- tetragonal CaScTaIr2 in I-4m2: MS-B86bl (remark: doubtful: it includes the strain energy of another functional's geometry) energy of formation -0.5 eV/atom
- orthorhombic Si3C (0 0 1) surface in Cmcm, film thickness 5.0 Å: GGA-PBEsol work function 4.7 eV
- monoclinic SbIn3S6 in P2_1/m: GGA-PBEsol theoretical band gap 1.4 eV
- monoclinic Sn2WMo2S10 in Cm, two-dimensional structure, 2-layer slab: rVV10 electron affinity 5.7 eV
- La4RuSn in C2/c, Ca substituting for La (next to 8 La, 2 Ru and 2 Sn), 1 in 16: HISS (remark: doubtful: the cells may differ in a second way, such as a distortion that only some of them made, so their differences needn't come from the stated change) density of states within about 0.4 eV of the Fermi level 0.685 states/eV per atom
- hexagonal Ni3N in P6_322, O replacing N (ON), 1 in every 6 substituted: PBEsol+DMFT largest lasting moment of a d shell in the paramagnet 0.164 μB, largest instantaneous moment of a d shell 1.073 μB
- trigonal Ba2MgF6 in P-3m1, neutral O at an interstitial site (O_i), relative to the pure elements, supercell of 27 atoms: HSE06 hybrid DFT (remark: doubtful: it includes the strain energy of another functional's geometry) defect formation energy 3.6 eV
- LiO3 in Imm2, (010) surface, 12.4 Å film: DFT-LDA (remark: doubtful: it includes the strain energy of another functional's geometry) surface energy 0.6 J/m2
- Ba2HfZrSn4O14 in C2: HSE06 hybrid DFT mean electron mass 0.44 m_e
- orthorhombic W3ReSe8 in Imm2: GFN1-xTB (tight binding) density of states within about 0.4 eV of the Fermi level 0.217 states/eV per atom
- trigonal GaAl3P2As2 (11-20) surface in P3m1, film thickness 3.9 Å: HSE06 hybrid DFT theoretical band gap 2.8 eV
- trigonal Pd2Ag7 in P-31m, Mg replacing Ag (MgAg) (next to 10 Ag and 2 Pd), 1 in every 21 substituted: r2SCAN meta-GGA (remark: doubtful) density of states within about 0.4 eV of the Fermi level 0.361 states/eV per atom
- hexagonal HfNi6Si4 in P-6m2, neutral Ni-site vacancy (VNi) (11-fold site), 33-atom simulation cell: r2SCAN meta-GGA (remark: doubtful: the average over energy may be far from the value at the Fermi level itself, and can even change the other way) density of states within about 0.4 eV of the Fermi level 0.465 states/eV per atom
- tetragonal Ca2Ag3AlSn4 in P-4m2, neutral Ca-site vacancy (VCa), 30-atom simulation cell: HISS density of states within about 0.4 eV of the Fermi level 0.222 states/eV per atom
- TiVCrMn in P4mm, (110) surface, 6.1 Å film: SevenNet-0 (machine-learned potential) surface energy 2.7 J/m2
- hexagonal Sr5As3 in P6_3/mcm, Ba replacing Sr (BaSr) (3-fold site), 1 in every 20 substituted: AM05 density of states within about 0.4 eV of the Fermi level 0.273 states/eV per atom